Simulation summary

Q: What does r2SCAN meta-GGA give for a single additional Pt atom in hexagonal niobium diboride (space group P6/mmm, No. 191) (having taken the site of one B, which it pushed off)?
A: The magnetic moment of Pt is 0 μB, the relaxation volume is 25.6 Å³ and the shortest Pt-B distance is 2.02 Å.